Calculations on the reaction Mo(cht)(CO)2* + H2 → MoH(cht)(CO)2* + H* (with that H on an atom that held the fragment) on amorphous Si3N4 (4.3 NH2/nm², 4.3 NH/nm²) after the reaction Mo(cht)(CO)3 → Mo(cht)(CO)2* + CO (lateral cell area 1.16 nm², under 10 Pa of gas) with transition-state theory on rev-vdW-DF2//r²SCAN+rVV10 (remark: not checked against measurements; a lower path may exist; its edge-sharing tetrahedra may be unusually reactive; one patch of a glass that a learned potential made; other bonds change too; the adsorbed and transition states count from slightly different forms of the surface; the product can fall back, so it assumes a further step that takes 1 s; the reference surface relaxed to a lower form; the slab has a lower form; with estimated vibrations) yield a log10(net TOF / s⁻¹) at 150 °C, without competing reactions of -18.2, a log10(net TOF / s⁻¹) at 250 °C, without competing reactions of -16.8, a log10(net TOF / s⁻¹) at 350 °C, without competing reactions of -15.9 and a log10(net TOF / s⁻¹) at 450 °C, without competing reactions of -15.2.